Calculated properties

Q: What does GGA-PBEsol give for Cd2InSbO6 (R3, rhombohedral) (+2.25% uniaxial strain along [0001], other dimensions held)?
A: The hole mass (harmonic mean over directions) is 2.060 m_e, the energy relative to the unstrained cell is 3.192 meV/atom and the uniaxial stress, positive in tension is 3.973 GPa.